DFT results

Crystal  System  Method  Remark  ⁷¹Ga quadrupolar coupling constant C_Q [MHz]
amorphous In-Ga-O with In:Ga = 1:5  Ga atom (bonded to 6 O; 2.58 Å from the defect) at interstitial H (charge -1; as a hydroxyl; nearest metals Ga at 2.3 Å, Ga at 2.6 Å, In at 2.7 Å, Ga at 2.8 Å and Ga at 3.1 Å)  LAK on r2SCAN geometries  such values missed their lab check; a learned potential made the glass; metals trap two of the electrons, and in HSE06 such forms are almost never as stable as charge +1  -6.5